Formula	Symmetry	Case	Theory	Remark	Result
cubic Au	Fm-3m, #225	Bi substituting for Au at the (111) coherent twin boundary	PBEsol on rescaled r²SCAN geometries (VASP)	not checked against measurements	segregation energy (on the site nearest the fault plane, negative if bound) -0.088 eV
tetragonal WSi<sub>2</sub>	I4/mmm, #139	substitutional Mg on the W site at a stacking fault on the (110) plane, with a shift of 1/4[1-11]	RPBE on r²SCAN geometries	not checked against measurements	segregation energy (on the site nearest the fault plane, negative if bound) 0.074 eV; segregation energy (on the lowest site near the fault, negative if bound) -0.214 eV
cubic Al	Fm-3m, #225	substitutional Si on the Al site at the (111) intrinsic stacking fault	RPBE on rescaled r²SCAN geometries (VASP)	not checked against measurements	segregation energy (on the site nearest the fault plane, negative if bound) -0.035 eV
cubic ZnSe	F-43m, #216	interstitial sodium at an intrinsic stacking fault on the (111) plane, charge +1	PBEsol on r²SCAN geometries	not checked against measurements	segregation energy (on the lowest site in the fault, negative if bound, from the side of the polar fault on which the guest's energy is lower) -0.324 eV
InAs	F-43m	As on In's site at the antiphase boundary on (110), after sliding sideways from the ideal structure, charge 0	PBEsol on r²SCAN geometries	not checked against measurements	segregation energy (on the site nearest the fault plane, negative if bound) -0.361 eV
cubic AlSb	F-43m, #216	substitutional Se on the Sb site at the (111) intrinsic stacking fault, charge +1	PBEsol on rescaled r²SCAN geometries (VASP)	not checked against measurements; uncertain by about 0.005 eV from the potential step across the fault	segregation energy (on the site nearest the fault plane, negative if bound, from the side of the polar fault on which the guest's energy is lower) 0.003 eV; segregation energy (on the lowest site near the fault, negative if bound, from the side of the polar fault on which the guest's energy is lower) 0.000 eV
hexagonal AlN	P6<sub>3</sub>mc, #186	interstitial lithium at a prismatic stacking fault lying in the (11-20) plane, with a shift of 1/2[1-101], charge +1	HSE06 on r²SCAN geometries	not checked against measurements	segregation energy (on the lowest site in the fault, negative if bound) -1.097 eV
cubic ZnTe	F-43m, #216	In substituting for Zn at the (111) coherent twin boundary, a rotation twin, charge +1	PBEsol on r²SCAN geometries	not checked against measurements	segregation energy (on the site nearest the fault plane, negative if bound, from the side of the polar fault on which the guest's energy is lower) -0.015 eV